crystal & symmetry & system & theory & remark & theoretical HOMO-LUMO gap [eV] \\
\hline
Co$_3$IrSi$_4$ & R3 & point defect Co$_{Ir}^{0}$, simulation box of 32 atoms & AM05 & - & 0.000 \\
BGaSb$_2$ & P$\bar{4}$m2 & point defect Ga$_{B}^{0}$, simulation box of 64 atoms & HSE03 & - & 0.128 \\
CuPt-ordered InP$_{0.5}$As$_{0.5}$ & - & - & GGA-PBEsol & - & 0.000 \\
LaN$_2$OTa & Fmmm & point defect C$_{N}$ (6-fold site), 1 of 12 replaced & r²SCAN & doubtful: the moment doesn't fit the electron count, so bands are partly filled on this k-mesh & 0.000 \\
ordered Sn$_{0.125}$Si$_{0.875}$C & F$\bar{4}$3m & point defect As$_{C}$ (next to 4 Si), 12.5% As doping & PBEsol+D3 & - & 0.000 \\
ordered Cd$_{0.25}$Hg$_{0.75}$Te & Pmm2 & point defect Ga$_{Hg}$ (site 1 of 4), 8.33% Ga doping & LAK & - & 0.000 \\
S$_3$Sb$_4$SeTe$_2$ & - & point defect V$_{Te}^{0}$ (6-fold site) in a sheet, simulation box of 20 atoms & HSEsol & doubtful: the step to a band edge, which was taken from another method's bands, may not hold here & 0.000 \\
AgKO$_2$ & Cmcm & - & HSE & - & 2.656 \\
cubic Li3Bi & Fm-3m & Pb substituting for Li (next to 4 Bi and 4 Li), 1 in 24 & PBE+D3(BJ) & - & 0.000 \\
vacancy-ordered double perovskite Cl$_6$Cs$_2$Sn & - & point defect Rb$_{Cs}$, 1 of 8 replaced & RPBE & - & 2.706 \\
Ga3AlAs2Sb2 & R3m & - & r²SCAN & - & 0.000 \\
ordered MoS$_{1.5}$Te$_{0.5}$ & Pmn2$_1$ & point defect Mo$_{i}^{0}$, simulation box of 24 atoms & rev-vdW-DF2 & - & 0.000 \\